Calculated properties

- Mg₄W₁₃Ru₁₂ intermetallic (I4̄3m), (110) slab: r2SCAN surface energy 2.68 J m-2